Computed values

monoclinic ZrO2 (space group P21/c), Mg on Zr's site next to a vacancy of O, charge 0, on the O site with 3 Zr at 2.05 to 2.16 Å, atom: Zr with 6 O at 2.04 to 2.23 Å, 2.3 Å from the defect by r2SCAN meta-GGA → QTAIM atomic charge of Zr in the ground state 2.60 e, shift in the QTAIM atomic charge of Zr from its value in the defect-free crystal -0.06 e